At the r2SCAN level, a (10-14)-oriented surface of magnesium zirconate in #161 shows a surface energy σ of 1.75 J/m^2.
At the r2SCAN level, the (110) surface of Ag3Au5 in Cmmm shows a surface energy σ of 1.05 J/m^2.
At the r2SCAN level, the (010) surface of Ta3AlC in Cmcm shows a surface energy σ of 2.61 J/m^2.
According to r2SCAN, the (310) surface of Co3InC in Pm-3m has a surface energy σ of 2.00 J/m^2.